First-principles data

lanthanum tantalum oxide LaTaO4 in Pbca, electrons as charge carriers / r²SCAN with spin–orbit coupling / (S²σ/τ)_max at room temperature: 11 ×10¹⁰ W/(m K² s) / (S²σ/τ)_max at T = 600 K: 21 ×10¹⁰ W/(m K² s) / (S²σ/τ)_max at T = 900 K: 30 ×10¹⁰ W/(m K² s)
ordered Mg0.2Hg0.4Cd0.4Se in I-4m2, electrons as charge carriers / HSE06 with spin–orbit coupling / (S²σ/τ)_max at room temperature: 1.2 ×10¹⁰ W/(m K² s) / (S²σ/τ)_max at T = 600 K: 3.2 ×10¹⁰ W/(m K² s) / (S²σ/τ)_max at T = 900 K: 5.7 ×10¹⁰ W/(m K² s)
AgAsSeO6 in P312, electrons as charge carriers / r²SCAN with spin–orbit coupling (remark: The undoped crystal's own electrons and holes change the coefficient by 10 μV/K or more up to 10¹⁹ per cm³ at 900 K, and the second set's often at heavier doping and lower temperature too. Those values hang on the gap, and on giving electrons and holes the same relaxation time. r2SCAN usually makes a gap too narrow. HSE06 gives these bands a gap of 1.97 eV) / (S²σ/τ)_max at room temperature: 2.6 ×10¹⁰ W/(m K² s) / (S²σ/τ)_max at T = 600 K: 7.1 ×10¹⁰ W/(m K² s) / (S²σ/τ)_max at T = 900 K: 13 ×10¹⁰ W/(m K² s)
lanthanum yttrium nitride La5YN6 in C2/m, electrons as charge carriers / HSE06 with spin–orbit coupling / (S²σ/τ)_max at room temperature: 9.3 ×10¹⁰ W/(m K² s) / (S²σ/τ)_max at T = 600 K: 25 ×10¹⁰ W/(m K² s) / (S²σ/τ)_max at T = 900 K: 43 ×10¹⁰ W/(m K² s)